Calculated properties

crystal; symmetry; case; functional; remark; result
amorphous Al2O3 with 7.2 OH per nm²; -; reaction WCl5 → WCl4* + Cl*, 1.11 nm² cell; optB88-vdW//r2SCAN+rVV10; "r2SCAN+rVV10 missed its lab check on barriers; a higher saddle may lie on the way; an unconfirmed saddle; one patch of a glass that a learned potential made; other bonds change too; the slab has a lower form"; energy of the transition state with respect to the separated reactants -1.64 eV
amorphous In-Ga oxide (In:Ga = 3:1); -; "O atom (bonded to 1 In and 2 Ga; 3.22 Å from the defect) at an O vacancy holding one H (charge -1; as H on metal; the missing O was bonded to 3 In and 1 Ga; nearest metals Ga at 1.6 Å, In at 2.3 Å, In at 2.6 Å, In at 3.0 Å and In at 3.6 Å)"; LAK on r2SCAN geometries; "such values missed their lab check; a learned potential made the glass; it may ionize in a larger cell; metals trap two of the electrons, and in HSE06 such forms are almost never as stable as charge +1"; oxygen-17 quadrupolar coupling C_Q 5.38 MHz
Ta; P42/mnm; Cu migration by the interstitial mechanism; r2SCAN; not checked against measurements; formation energy of the highest transition state for Cu migration, referenced to bulk Cu 3.38 eV
an O dangling bond (backed by two Hf) near the interface of amorphous HfO2 on monolayer WSe2; -; 1.2 Å into the amorphous HfO2 from interface 2; r2SCAN+rVV10; "one site in one model; shallow levels aren't counted"; charge state of lowest formation energy for EF from Ev to Ec of monolayer WSe2 -1 e